According to r2SCAN, Y6MoO12 (space group #148) has a modulus of rigidity (G) of 71 GPa and a Young's modulus E of 185 GPa.
According to r2SCAN, RbLiO (space group #62) has a modulus of rigidity (G) of 13 GPa and a Young's modulus E of 35 GPa.
According to r²SCAN+rVV10, La2O (space group P4/mmm) has a modulus of rigidity (G) of 32 GPa and a Young's modulus E of 84 GPa.
According to r2SCAN, CsSr2Ir2Si7 (space group #63) has a modulus of rigidity (G) of 25 GPa and a Young's modulus E of 61 GPa.
According to r2SCAN, ZrRh3Ge2 (space group #194) has a modulus of rigidity (G) of 76 GPa and a Young's modulus E of 203 GPa.
At the r2SCAN level, La4Ni15Br (space group #166) shows a modulus of rigidity (G) of 28 GPa and a Young's modulus E of 77 GPa.
According to r2SCAN, L10 VRh has a modulus of rigidity (G) of 99 GPa and a Young's modulus E of 263 GPa.
At the r2SCAN level, cubic BaPtAs shows a modulus of rigidity (G) of 24 GPa and a Young's modulus E of 66 GPa.
According to r²SCAN+rVV10, Cs2SrF4 (space group #139) has a modulus of rigidity (G) of 14 GPa and a Young's modulus E of 38 GPa.
At the r²SCAN+rVV10 level, KMoN2 (space group #15) shows a modulus of rigidity (G) of 22 GPa and a Young's modulus E of 57 GPa.
At the r²SCAN+rVV10 level, Mg3Al4As6S8Br2 (space group P-3m1) shows a modulus of rigidity (G) of 20 GPa and a Young's modulus E of 50 GPa.
At the r²SCAN+U level, Li9NiCo5Si5O20 (space group #7) shows a modulus of rigidity (G) of 47 GPa and a Young's modulus E of 122 GPa.